Calculated properties

| compound | space group | system | theory | density of states within about 0.2 eV of the Fermi level [states/eV per atom] |
|---|---|---|---|---|
| HfCoSi(001) surface | Pnma, #62 | 3.5 Å slab | DFT (r2SCAN) | 0.797 |
| TaNbSi(110) surface | Fmmm, #69 | 8.8 Å slab | DFT (r2SCAN) | 0.669 |